Calculated properties

LAK predicts that Ti₂WMoSi₄ (Pmm2, orthorhombic) has a density of states within about 0.4 eV of the Fermi level of 0.382 states/eV per atom. optB88-vdW predicts that W substituting for Mo in TaMoS₄ (P6̄m2, hexagonal) (1-in-4 replacement) has a density of states within about 0.4 eV of the Fermi level of 0.335 states/eV per atom. PBE predicts that neutral B at an interstitial site in CsBaSb₄ (Pm, monoclinic) (supercell of 36 atoms) has a density of states within about 0.4 eV of the Fermi level of 0.342 states/eV per atom. r2SCAN gives Ti₂Mo₂CN (I4̄m2, tetragonal) a density of states within about 0.4 eV of the Fermi level of 0.686 states/eV per atom. vdW-DF-cx gives a neutral missing W atom (site 1 of 2) in VW₂N₃ (Amm2, orthorhombic) (supercell of 30 atoms) a density of states within about 0.4 eV of the Fermi level of 0.326 states/eV per atom. PBE gives a neutral missing Ir atom (site 4 of 6) in Ti₅MoIr₆ (Pm, monoclinic) (supercell of 24 atoms) a density of states within about 0.4 eV of the Fermi level of 0.735 states/eV per atom. PBEsol gives a neutral Ni-on-Co antisite in Co₂PtNi (Pmmm, orthorhombic) (supercell of 32 atoms) a density of states within about 0.4 eV of the Fermi level of 1.158 states/eV per atom, a spin polarisation near the Fermi level of -63.16 %, a net spin moment of the cell of 35.96 μB and a largest spin moment on one atom of 1.801 μB. PBE gives a neutral missing Au atom in AuCu₃Sn₄ (P2/m, monoclinic) (supercell of 32 atoms) a density of states within about 0.4 eV of the Fermi level of 0.377 states/eV per atom. PBE+D3(BJ) predicts that Al substituting for Sn (next to 3 S and 3 Se) in Sn2S2SeTe (P3m1) (1 in 8) has a density of states within about 0.4 eV of the Fermi level of 0.273 states/eV per atom. TPSS gives Sn substituting for Zr in Zr₂TaC₂N (I4/mmm, tetragonal) (1-in-10 replacement) a density of states within about 0.4 eV of the Fermi level of 0.282 states/eV per atom. PBE predicts that HfZr₃CN₃ (Amm2, orthorhombic) has a density of states within about 0.4 eV of the Fermi level of 0.272 states/eV per atom. AM05 gives WGeSi (I4mm, tetragonal) a density of states within about 0.4 eV of the Fermi level of 0.186 states/eV per atom. PBEsol gives a sheet of NiCrO4 a density of states within about 0.4 eV of the Fermi level of 0.470 states/eV per atom, a spin polarisation near the Fermi level of 67.92 % and a largest spin moment on one atom of 1.813 μB. LDA gives Ir substituting for Ru in TiVRuC (P3̄m1, trigonal) (12.5% Ir doping) a density of states within about 0.4 eV of the Fermi level of 0.702 states/eV per atom. AM05 gives V₃SnO₈ (Immm, orthorhombic) a density of states within about 0.4 eV of the Fermi level of 0.452 states/eV per atom, a spin polarisation near the Fermi level of 87.72 %, a largest spin moment on one atom of 1.094 μB and an energy of mixing from VO2 and SnO2 in the P42/mnm structure of 62.23 meV/atom. PBEsol gives In substituting for Al (12-fold site) in IrCuAl₂ (Cmme, orthorhombic) (+1.2% biaxial strain in the (010) plane (indexed on the ordered cell), 1 in 16) a density of states within about 0.4 eV of the Fermi level of 0.090 states/eV per atom. PBE+D3(BJ) gives Sb substituting for S (site 1 of 4) in TaMo3S8 (Imm2) (6.25% Sb) (remark: doubtful) a density of states within about 0.4 eV of the Fermi level of 0.363 states/eV per atom. PBE predicts that Cd substituting for Ag in Pt₂ZnAg (P4/mmm, tetragonal) (1-in-8 replacement) has a density of states within about 0.4 eV of the Fermi level of 0.394 states/eV per atom. SCAN gives C15 ZrV₂ a density of states within about 0.4 eV of the Fermi level of 1.773 states/eV per atom. PBE+rVV10L gives Sb substituting for Zr in WZrSeTe₃ (P3m1, trigonal) (1-in-4 replacement) a density of states within about 0.4 eV of the Fermi level of 0.398 states/eV per atom. r2SCAN predicts that Hf₂Zr₂NbN₅ (R3m, rhombohedral) has a density of states within about 0.4 eV of the Fermi level of 0.322 states/eV per atom. PBE predicts that Pd2GeSi (Pmc21) has a density of states within about 0.4 eV of the Fermi level of 0.260 states/eV per atom. WC predicts that rock-salt ZrN (Fm-3m) has a density of states within about 0.4 eV of the Fermi level of 0.327 states/eV per atom. r2SCAN+D3(BJ) gives Pt₃TeSe₅ (P3m1, trigonal) a density of states within about 0.4 eV of the Fermi level of 0.284 states/eV per atom.